Within DFT-HSE06, a complex of F on the O site and Lu on the Hf site in monoclinic HfO<sub>2</sub> (charge +1, spin 1/2, on the O site with 3 Hf at a mean 2.08 Å, about C1 symmetry, nucleus: Lu with 6 O at 2.14 to 2.38 Å and 1 F at 2.22 Å, part of the defect, 2.38 Å from the atom with the most spin) (remark: the isotropic part lacks core polarization) is found to have an isotropic ¹⁷⁵Lu hyperfine coupling a of -17.9 MHz and an anisotropic ¹⁷⁵Lu hyperfine constant b (A∥ = a + 2b) of 5.18 MHz.